Task: estimate the GGA-PBEsol result for the (010) surface of SnAuSbTe₃ (space group P2₁/m) (4.3 Å thick).
Answer: mean nearest-neighbor separation 2.754 Å, vertical distance between the film's topmost and bottommost nuclei 3.128 Å and shortest interatomic distance 2.668 Å

Task: estimate the r²SCAN result for the (010) surface of CuNa₂F₄ (space group P2₁/c) (4.6 Å thick).
Answer: mean nearest-neighbor separation 1.984 Å, vertical distance between the film's topmost and bottommost nuclei 2.802 Å and shortest interatomic distance 1.884 Å

Task: estimate the r²SCAN result for the (100) surface of Ca₂GeP₂ (space group Cmc2₁) (7.6 Å thick).
Answer: mean nearest-neighbor separation 2.568 Å, vertical distance between the film's topmost and bottommost nuclei 6.753 Å and shortest interatomic distance 2.375 Å

Q: What does r²SCAN give for the (100) surface of In₃Pd₄Hf (space group I4/mmm) (9.3 Å thick)?
A: The mean nearest-neighbor separation is 2.757 Å, the vertical distance between the film's topmost and bottommost nuclei is 7.410 Å and the shortest interatomic distance is 2.652 Å.

Task: estimate the GGA-PBEsol result for a (110) film of TiNiGe (about 8 Å thick (on the ordered crystal's own axes), with Sn for the outermost Ge).
Answer: mean nearest-neighbor separation 2.401 Å, thickness d from the bottommost to the topmost atom 6.789 Å and shortest interatomic distance between a substituted site and the remainder of the film 2.586 Å

Task: estimate the r²SCAN result for the (110) surface of CuTiZr₂ (space group P4/mmm) (6.5 Å thick).
Answer: mean nearest-neighbor separation 2.792 Å, vertical distance between the film's topmost and bottommost nuclei 4.418 Å and shortest interatomic distance 2.694 Å

Q: What does GGA-PBEsol give for a (001) thin film of Cu₃Ni (thickness ≈ 13 Å, indexed as {10-10} in the underlying hexagonal cell, Ag substituted for the outermost Cu)?
A: The mean nearest-neighbor separation is 2.477 Å, the thickness d from the bottommost to the topmost atom is 12.05 Å and the shortest interatomic distance between a substituted site and the remainder of the film is 2.615 Å.

Q: What does GGA-PBEsol give for the (101) surface of AlFe₅Si₄ (space group P4/mmm) (10.8 Å thick)?
A: The mean nearest-neighbor separation is 2.327 Å, the vertical distance between the film's topmost and bottommost nuclei is 10.25 Å and the shortest interatomic distance is 2.256 Å.

Q: What does r²SCAN give for the (110) surface of AuMgCa₂ (space group P4/mmm) (10.2 Å thick)?
A: The mean nearest-neighbor separation is 3.088 Å, the vertical distance between the film's topmost and bottommost nuclei is 7.819 Å and the shortest interatomic distance is 2.962 Å.

Q: What does r²SCAN give for the (101) surface of PtMg₂ (space group I4/mcm) (10.5 Å thick)?
A: The mean nearest-neighbor separation is 2.637 Å, the vertical distance between the film's topmost and bottommost nuclei is 8.929 Å and the shortest interatomic distance is 2.573 Å.

Task: estimate the HSE06+D3 result for a sheet of ZnTe (space group R-3m) (3 layers).
Answer: mean nearest-neighbor separation 2.649 Å, thickness d from the bottommost to the topmost atom 17.88 Å and average spacing between adjacent layers 7.073 Å

Task: estimate the GGA-PBEsol result for the (110) surface of SnSeTe (space group C2/m) (15.1 Å thick).
Answer: mean nearest-neighbor separation 2.742 Å, vertical distance between the film's topmost and bottommost nuclei 14.10 Å and shortest interatomic distance 2.569 Å

Q: What does HSE give for the (11-20) surface of HgCd₃Te₄ (space group P3m1) (11.5 Å thick)?
A: The mean nearest-neighbor separation is 2.794 Å, the vertical distance between the film's topmost and bottommost nuclei is 9.625 Å and the shortest interatomic distance is 2.746 Å.

Q: What does r²SCAN give for the (11-20) surface of TaTi2SiC4 (space group P3m1) (8.2 Å film)?
A: The mean nearest-neighbor separation is 1.934 Å, the vertical distance between the film's topmost and bottommost nuclei is 6.826 Å and the shortest interatomic distance is 1.781 Å.

Q: What does r²SCAN give for the (11-20) surface of hafnium disilicide (HfSi₂) (space group P6₂22) (10.6 Å thick)?
A: The mean nearest-neighbor separation is 2.573 Å, the vertical distance between the film's topmost and bottommost nuclei is 9.765 Å and the shortest interatomic distance is 2.437 Å.

Task: estimate the r²SCAN result for the (11-20) surface of HfMgAs₂ (space group R-3m) (9.5 Å thick).
Answer: mean nearest-neighbor separation 2.653 Å, vertical distance between the film's topmost and bottommost nuclei 8.059 Å and shortest interatomic distance 2.568 Å

Task: estimate the GGA-PBEsol result for the (10-10) surface of SrRa₂Po₃ (space group P-3m1) (8.7 Å thick).
Answer: mean nearest-neighbor separation 3.382 Å, vertical distance between the film's topmost and bottommost nuclei 8.077 Å and shortest interatomic distance 3.263 Å

Q: What does GGA-PBEsol give for the (100) surface of Pd₇Mn₃ (space group C2/m) (20.3 Å thick) (remark: not the ground state)?
A: The mean nearest-neighbor separation is 2.640 Å, the vertical distance between the film's topmost and bottommost nuclei is 18.81 Å and the shortest interatomic distance is 2.580 Å.

Task: estimate the r²SCAN result for the (001) surface of SnTi₂ (space group Cmcm) (8.9 Å thick).
Answer: mean nearest-neighbor separation 2.819 Å, vertical distance between the film's topmost and bottommost nuclei 6.891 Å and shortest interatomic distance 2.780 Å

Q: What does HSE06+D3 give for a two-dimensional (2D) nanosheet of GaInTe₂ (space group P-3m1) (1L)?
A: The mean nearest-neighbor separation is 2.690 Å, the thickness d from the bottommost to the topmost atom is 5.270 Å and the cell length a is 4.189 Å.

Q: What does r²SCAN give for the (110) surface of Al₂RhNb (space group P4/mmm) (6.2 Å thick)?
A: The mean nearest-neighbor separation is 2.594 Å, the vertical distance between the film's topmost and bottommost nuclei is 4.212 Å and the shortest interatomic distance is 2.512 Å.

Q: What does r²SCAN give for the (0001) surface of CaSr₃Ba₃ (space group P6₃/m) (10.3 Å thick)?
A: The mean nearest-neighbor separation is 4.187 Å, the vertical distance between the film's topmost and bottommost nuclei is 7.177 Å and the shortest interatomic distance is 4.068 Å.

Task: estimate the HSE result for the (11-20) surface of tristrontium dibismuthide (Sr₃Bi₂) (space group P-3m1) (5.6 Å thick).
Answer: mean nearest-neighbor separation 3.394 Å, vertical distance between the film's topmost and bottommost nuclei 3.060 Å and shortest interatomic distance 3.383 Å

Q: What does r²SCAN give for the (100) surface of CuTiZr (space group P4/nmm) (6.1 Å thick)?
A: The mean nearest-neighbor separation is 2.657 Å, the vertical distance between the film's topmost and bottommost nuclei is 4.475 Å and the shortest interatomic distance is 2.575 Å.

Q: What does GGA-PBEsol give for the (100) surface of ZnHgMg₂Se₄ (space group I-42m) (14.8 Å thick)?
A: The mean nearest-neighbor separation is 2.533 Å, the vertical distance between the film's topmost and bottommost nuclei is 14.87 Å and the shortest interatomic distance is 2.422 Å.

Task: estimate the r²SCAN result for the (100) surface of YbNi2Ge2 (space group I4/mmm) (8.0 Å film).
Answer: mean nearest-neighbor separation 2.428 Å, vertical distance between the film's topmost and bottommost nuclei 6.444 Å and shortest interatomic distance 2.289 Å

Task: estimate the GGA-PBEsol result for a (100) thin film of InAu₄Pd (~9 Å thick, indexed on the ordered crystal's axes, outermost Au replaced by Ag).
Answer: mean nearest-neighbor separation 2.793 Å, thickness d from the bottommost to the topmost atom 7.018 Å and shortest interatomic distance between a substituted site and the remainder of the film 2.807 Å

Q: What does r²SCAN give for the (10-10) surface of IrSc₃O (space group R-3c) (7.0 Å thick)?
A: The mean nearest-neighbor separation is 2.210 Å, the vertical distance between the film's topmost and bottommost nuclei is 6.153 Å and the shortest interatomic distance is 2.035 Å.

Q: What does r²SCAN give for the (10-11) surface of Sc2Hf3N4 (space group P-3m1) (10.8 Å film)?
A: The mean nearest-neighbor separation is 2.163 Å, the vertical distance between the film's topmost and bottommost nuclei is 10.28 Å and the shortest interatomic distance is 1.994 Å.

Task: estimate the HSE result for the (110) surface of NbVO₄ (space group C2/c) (8.8 Å thick).
Answer: mean nearest-neighbor separation 1.913 Å, vertical distance between the film's topmost and bottommost nuclei 8.300 Å and shortest interatomic distance 1.857 Å

Q: What does r²SCAN give for the (110) surface of Mo₄WTa₅ (space group P4/mmm) (4.5 Å thick)?
A: The mean nearest-neighbor separation is 2.653 Å, the vertical distance between the film's topmost and bottommost nuclei is 2.148 Å and the shortest interatomic distance is 2.647 Å.

Task: estimate the GGA-PBEsol result for a (100) film of TaCo2Ni (about 9 Å thick, with Cu for the outermost Co).
Answer: mean nearest-neighbor separation 2.465 Å, thickness d from the bottommost to the topmost atom 7.418 Å and shortest interatomic distance between a substituted site and the remainder of the film 2.509 Å